We ran HSE12s on the (010) surface of InAl4As3Sb2 (space group Imm2) (8.4 Å film) and found that its ionization energy is 5.35 eV.
When a (111) slab of vacancy-ordered double perovskite Br<sub>6</sub>Cs<sub>2</sub>Sn (12.5 Å thick layer) is calculated with r²SCAN+D3(BJ), the ionization energy is 6.56 eV.
When a (10-10) slab of BaFeH<sub>8</sub>Mg<sub>2</sub> (space group P-3m1, trigonal) (11.7 Å thick layer) is calculated with r2SCAN, the ionization energy is 4.00 eV.
We ran LDA on a (100) slab of AuNa<sub>2</sub>O<sub>2</sub>Rb (space group Pnnm, orthorhombic) (11.2 Å thick layer) and found that its ionization energy is 3.60 eV.
We ran HSE12s on an isolated sheet of InSbSn<sub>2</sub>Te<sub>5</sub> (space group Cmc2<sub>1</sub>, orthorhombic) (1-layer-thick film) and found that its ionization energy is 4.87 eV.
We ran r2SCAN on the (100) surface of Cs2PdTe2 (space group Immm) (4.1 Å film) and found that its ionization energy is 3.49 eV.
We ran BEEF-vdW on a (010) slab of GeSe<sub>6</sub>Sn<sub>5</sub> (space group C2/m, monoclinic) (12.5 Å thick layer) and found that its ionization energy is 4.75 eV.
When a (110) slab of In<sub>2</sub>S<sub>3</sub> (space group Imm2, orthorhombic) (11.2 Å thick layer) is calculated with r²SCAN+rVV10, the ionization energy is 6.79 eV.
We ran r²SCAN+D3(BJ) on a (110) slab of La<sub>3</sub>NOS<sub>2</sub> (space group C2/m, monoclinic) (7.8 Å thick layer) and found that its ionization energy is 3.94 eV.
When the (110) surface of Ba2Se3 (space group I41md) (12.8 Å film) is calculated with mBEEF, the ionization energy is 5.06 eV.
When a (11-20) slab of ordered Cd<sub>0.5</sub>Zn<sub>0.5</sub>S<sub>0.75</sub>Te<sub>0.25</sub> (space group R3m, rhombohedral) (6.1 Å thick layer) is calculated with r2SCAN, the ionization energy is 5.93 eV.
When a (11-20) slab of C<sub>4</sub>Hf<sub>2</sub>SiTi (space group P3m1, trigonal) (5.1 Å thick layer) is calculated with optB88-vdW, the ionization energy is 3.07 eV.
We ran HSE06 on the (100) surface of In2Ga2AlAs5 (space group I-4m2) (8.2 Å film) and found that its ionization energy is 5.37 eV.
When a (11-20) slab of ordered Mg<sub>0.25</sub>Hg<sub>0.5</sub>Zn<sub>0.25</sub>S (space group R3m, rhombohedral) (6.0 Å thick layer) is calculated with HISS, the ionization energy is 6.76 eV.
We ran PBEsol on a (11-20) slab of Na<sub>2</sub>O<sub>2</sub>Sr (space group P-3m1, trigonal) (9.4 Å thick layer) and found that its ionization energy is 3.59 eV.
When a (010) slab of BaPb<sub>4</sub>Se<sub>5</sub> (space group Immm, orthorhombic) (9.3 Å thick layer) is calculated with PBEsol, the ionization energy is 4.44 eV.
We ran SOGGA on a neutral Te-on-Pt antisite in a sheet of PtTeCl2 (32-atom cell) and found that its ionization energy is 6.59 eV.
When a (11-20) slab of ordered CdSe<sub>0.75</sub>Te<sub>0.25</sub> (space group R3m, rhombohedral) (8.7 Å thick layer) is calculated with PBEsol, the ionization energy is 5.57 eV.
We ran PBEsol on the (11-20) surface of PbSn2S3 (space group P-3m1) (8.2 Å film) and found that its ionization energy is 4.45 eV.
We ran HISS on the (010) surface of Cs2Cd2SPo2 (space group C2/m) (11.8 Å film) and found that its ionization energy is 5.17 eV.
When a (10-11) slab of F<sub>6</sub>Li<sub>2</sub>Te (space group P-31m, trigonal) (9.6 Å thick layer) is calculated with TASK, the ionization energy is 7.16 eV.
When a sheet of LiSnBr3 is calculated with HSE06, the ionization energy is 7.00 eV.
When an isolated sheet of stibnite S<sub>3</sub>Sb<sub>2</sub> (1-layer-thick film) is calculated with HSE06@PBE, the ionization energy is 5.82 eV.
We ran HSE06 on a (010) slab of Cd<sub>2</sub>CuInSe<sub>4</sub> (space group Cm, monoclinic) (4.2 Å thick layer) and found that its ionization energy is 5.85 eV.
We ran HSE12 on a (100) slab of AgF<sub>6</sub>FeK (space group C2, monoclinic) (5.9 Å thick layer) and found that its ionization energy is 9.42 eV.
When a sheet of PbZnSe2 (space group P63mc) (1 layer) is calculated with rev-vdW-DF2 (remark: doubtful), the ionization energy is 3.46 eV.
When a (100) slab of Br<sub>3</sub>KSn (space group Cmcm, orthorhombic) (4.3 Å thick layer) is calculated with HLE16, the ionization energy is 6.75 eV.
When the (010) surface of B4NP2As (space group Cm) (7.6 Å film) is calculated with PBEsol, the ionization energy is 5.48 eV.
We ran r²SCAN+rVV10 on a (010) slab of Cs<sub>2</sub>F<sub>4</sub>O<sub>2</sub>W (space group C2/m, monoclinic) (6.1 Å thick layer) and found that its ionization energy is 5.53 eV.
When a (100) thin film of CdCl<sub>2</sub>F<sub>2</sub>Rb<sub>2</sub> (ca. 9 Å thick, in the ordered crystal's own setting) is calculated with HSE12s, the ionization energy is 7.32 eV.
We ran r2SCAN on a (100) slab of O<sub>4</sub>SeSr (space group Cmcm, orthorhombic) (11.2 Å thick layer) and found that its ionization energy is 7.83 eV.
We ran BLYP on a (001) slab of ordered PbSe<sub>0.75</sub>Te<sub>0.25</sub> (space group P2<sub>1</sub>/m, monoclinic) (10.1 Å thick layer) and found that its ionization energy is 4.42 eV.